Computed values

| Compound | Symmetry | Case | Functional | Result |
|---|---|---|---|---|
| Pt2Si2Th | I4/mmm | -3.6% biaxial strain in (100), no Poisson relaxation | PBEsol | DOS within ~0.2 eV of EF 0.463 states/eV per atom; energy difference ΔE with respect to the unstrained lattice 67.44 meV atom⁻¹; mean in-plane stress σ∥ (positive = tensile) -18.73 GPa |
| NaPSeTe | R3m | - | PBE | electron effective mass 0.14 m_e |
| hcp Ru | - | +0.75% equibiaxial strain in (0001) | r²SCAN | DOS within ~0.2 eV of EF 0.764 states/eV per atom; average electron speed at the Fermi level 7.043 10⁵ m/s; energy difference ΔE with respect to the unstrained lattice 2.780 meV atom⁻¹; mean in-plane stress σ∥ (positive = tensile) 4.759 GPa |
| GeSc2SeTe3 | Imm2 | +4.5% biaxial strain in the (100) plane | AM05 | hole effective mass (harmonic mean over directions) 0.262 m_e |
| Ga4PAsSb2 | P1 | P1 order with 54% unlike pairs | SevenNet-l3i5 (machine-learned potential) | E_form -0.2 eV atom⁻¹ |
| H6PtRb2 | Fm-3m | in the unit cell of Cs2PtH6 | vdW-DF | G_VRH 5.63 GPa; modulus of elasticity (Hill average) 13.40 GPa; elastic stiffness coefficient c11 16.39 GPa; elastic stiffness coefficient c12 2.64 GPa; elastic stiffness coefficient c44 4.92 GPa |
| CNNb2 | R-3m | -0.75% equibiaxial strain in (10-10) | PBE | DOS within ~0.2 eV of EF 0.315 states/eV per atom; average electron speed at the Fermi level 7.276 10⁵ m/s |
| S2Se2SnTi | Cm | uniaxial strain ∥ [100]: -3.6% | PBE | longest S bond length in the first coordination shell 2.675 Å; average transverse strain 1.064 % |